Computed values

CoCu₂Sr₂O₂S₂ (I4/mmm) was studied in DFT-r2SCAN, where its shear modulus G equals 45 GPa and its tensile modulus equals 115 GPa.
Within DFT-r2SCAN, CoTa3S6 (P6322) is found to have a shear modulus G of 65.8 GPa and a tensile modulus of 159 GPa.
Within DFT-r2SCAN, CrAlSbO₆ (P4̄2₁m) is found to have a shear modulus G of 130 GPa and a tensile modulus of 328 GPa.
MgSc2S4 (Fd-3m) was studied in DFT-r2SCAN, where its shear modulus G equals 29 GPa and its tensile modulus equals 78 GPa.
Cu₄Pt₃Mn (Immm) was studied in DFT-r2SCAN, where its shear modulus G equals 68 GPa and its tensile modulus equals 181 GPa.
Co₂Zr₈N (C2/m) was studied in DFT-r2SCAN, where its shear modulus G equals 53 GPa and its tensile modulus equals 138 GPa.
Sr2NiWO6 (I4/m) was studied in DFT-r2SCAN, where its shear modulus G equals 60 GPa and its tensile modulus equals 159 GPa.
Mn₄ZrCaSi₄ (P4/mmm) was studied in DFT-r2SCAN, where its shear modulus G equals 83 GPa and its tensile modulus equals 204 GPa.
Within r²SCAN+rVV10, ordered Pd₂Sn₀.₅Si₀.₅ (Pnma) is found to have a shear modulus G of 49 GPa and a tensile modulus of 133 GPa.
Within DFT-r2SCAN, beta-K2SO4-type Cs₂SeO₄ (Pnma) is found to have a shear modulus G of 12 GPa and a tensile modulus of 31 GPa.
NaGeN (P63mc) was studied in DFT-r2SCAN, where its shear modulus G equals 55 GPa and its tensile modulus equals 134 GPa.
TaAgF₆ (R3̄) was studied in r²SCAN+rVV10, where its shear modulus G equals 6 GPa and its tensile modulus equals 16 GPa.